{"formula": "Si(100) p(2×2) with buckled dimers and no adsorbates", "case": "reaction AlMe2* → AlMe* + Me* (further dissociation; following AlMe3 → AlMe2* + Me*; the grafted Al is bonded to two Si of the surface), simulation cell of area 1.18 nm²", "xc": "rev-vdW-DF2//r2SCAN+rVV10", "remark": "not checked against measurements", "activation barrier [eV]": 0.52, "reverse barrier [eV]": 1.25}
{"formula": "amorphous 1:3:2 indium-gallium-zinc oxide", "case": "O atom (of a hydroxyl; neighbours Ga at 1.86 Å (which has 4 O), Zn at 2.07 Å (5 O); H at 0.969 Å; 0.97 Å from the defect) at interstitial H (charge -1; as a hydroxyl; nearest metals Ga at 2.3 Å, Zn at 2.5 Å, Zn at 3.0 Å, In at 3.2 Å and Zn at 3.4 Å)", "xc": "r2SCAN ΔSCF", "remark": "a learned potential made the glass; metals trap two of the electrons, and in HSE06 such forms are almost never as stable as charge +1; without the cell's charged background, about 0.2 eV higher per unit of positive charge", "core-level O 1s binding-energy shift (relative to its element's mean in the defect-free film) [eV]": 1.88}
{"formula": "reaction Ti(CH3)2Cp2* → Ti(CH3)Cp2* + CH3* on Si-terminated C54-TiSi2(111) precovered with 8.8 Cl per nm²", "case": "A = 1.82 nm²", "xc": "harmonic transition-state theory on RPBE//rev-vdW-DF2", "remark": "the barrier may be far too high, as the path may not begin at the reactant's lowest pose; the surface itself rearranges; counts from the reactant's rearranged layer; the top may be too high, as its layer is in a higher form than the reactant's; may include a further rebuilding of the surface; any barrier to entering the layer is left out; no saddle, and the path may rise further; may be too fast, as any rise to the separated fragments isn't counted", "log10 of the reaction probability per collision from the gas (300 °C, if the layer doesn't block it)": -20.8}
{"formula": "dissociation of adsorbed RhCl3 into adsorbed RhCl2 and Cl on C2H5-precovered Rh(111) (5.0 C2H5 per nm²)", "case": "A = 1.01 nm²", "xc": "RPBE//rev-vdW-DF2", "remark": "no saddle, and the path may rise further", "energy of the proposed path's top relative to the gas-phase reactant [eV]": -1.13}
{"formula": "Ge(100)-(2×1):Cl with one Cl per dimer Ge atom", "case": "recoil ejection of GeCl from the surface, θ = 50° from the outward normal, φ random over open azimuths, GeCl kicked as a whole, 3 Ge-Ge surface bonds, Ge 2.03 Å beneath the highest atom, 1.28 nm² cell, T = 0 K", "xc": "RPBE on r2SCAN geometries", "remark": "the same calculation in r2SCAN missed its lab check on differences between elements' cohesive energies", "frozen-atom removal energy (to take neutral GeCl far away with every atom frozen) [eV]": 3.73}
{"formula": "Cl-terminated Si0.5Ge0.5(100)-(2×1) with one Cl per dimer atom", "case": "etch step Cl2(g) → Cl (held as an anion, near the surface but with no covalent bond to it) + Cl (on a further Ge and a further Si), with the surface's Ge-Si parted (the first reaction of Cl2 near the Si-Ge back bond of (*Ge)2(*GeCl)SiCl), near the site: one Ge that starts bonded to Si at 2.38, Ge at 2.44, Ge at 2.44 and Ge at 2.45 Å, 1.22 nm² cell", "xc": "r2SCAN+rVV10", "remark": "one random arrangement of the alloy; so low a frequency is only rough", "lower bound on the transition state's imaginary frequency [cm-1]": 79}
{"formula": "Cu diffusion along the coincidence interface of Ru(0001) with N-terminated wurtzite AlN(000-1)", "case": "lattices matched 4:3 by surface cells, in-plane rotation 30°, AlN lattice strained to fit by 0.5% and 0.5%", "xc": "PBEsol", "remark": "the same calculation in r2SCAN missed its lab check; an idealized interface", "segregation energy from its most stable site in bulk Ru (negative if bound) [eV]": -0.68}
{"formula": "β-Si3N4(0001) surface with 6.0 NH2/nm² and 6.0 NH/nm²", "case": "reaction N-SiH(NMe2)2* + NH3 + NH3 → N-SiH(NH2)(NMe2)* + HNMe2 + NH3 (co-reactant's ligand exchange; following N-H* + SiH(NMe2)3 → N-SiH(NMe2)2* + HNMe2; the grafted Si is bonded to one NH of the surface), simulation cell of area 1.50 nm²", "xc": "transition-state theory on rev-vdW-DF2//r2SCAN+rVV10", "remark": "r2SCAN+rVV10 missed its lab check on barriers", "log10 of the rate constant of crossing the barrier in s⁻¹ (from the adsorbed state, 100 °C)": -10.0, "log10 of the rate constant of crossing the barrier in s⁻¹ (from the adsorbed state, 200 °C)": -6.0, "log10 of the rate constant of crossing the barrier in s⁻¹ (from the adsorbed state, 300 °C)": -3.5, "log10 of the rate constant of crossing the barrier in s⁻¹ (from the adsorbed state, 400 °C)": -1.7}
{"formula": "bare β-Ga2O3(010)", "case": "band of the rock of CH3 bonded to Si (the highest in wavenumber of 3 such; 3 modes per cell) at the reacting site after the step SiMe3(NMe2) → SiMe3* + NMe2*, 1.4 nm² cell", "xc": "rev-vdW-DF2", "remark": "not checked against measurements; the product may have lower forms", "infrared intensity (per cell, field normal to the surface) [km/mol]": 62}
{"formula": "encounter complex in the gas-phase protolytic reaction of Pt(NH2)F5 with NH3 yielding Pt(NH2)2F4 and HF", "case": "triplet state", "xc": "ωB97M-V//ωB97X-D3(BJ)", "remark": "not checked against measurements; strong spin-orbit coupling is left out", "enthalpy at 298 K relative to the separated reactants [kJ/mol]": -130.8}
{"formula": "alpha-Al2O3", "sg": "R-3c, #167", "case": "Cl_O–Hf_Al complex, charge +1, spin 1/2, about C1 symmetry, nucleus: Al with 6 O at 1.81 to 1.99 Å, 3.19 Å from the atom with the most spin", "xc": "r2SCAN on HSE06 geometries", "remark": "the isotropic part lacks core polarization", "isotropic ²⁷Al hyperfine coupling a [MHz]": 13.9, "axial ²⁷Al hyperfine coupling b (A∥ = a + 2b) [MHz]": 0.75}
{"formula": "fluorinated (-111)-oriented slab of monoclinic HfO2 with 18.3 × 10¹⁴ fluorine atoms per cm²", "case": "reaction HfH3* + F* + H2(g) → HfH4* + HF(g) at a top Hf atom (originally bonded to 6 F; already out on the surface, 6.3 Å from its lattice site), rebuilt surface geometry, in-plane cell area 1.31 nm²", "xc": "RPBE//r2SCAN+rVV10", "remark": "not checked against measurements; includes a rearrangement of the surface; the last uptake includes an O atom's return to its site; the surface has many rebuilt forms, and lower ones may exist; the surface is metastable, as it has a lower form", "reaction energy of the ligand's uptake [eV]": 1.22}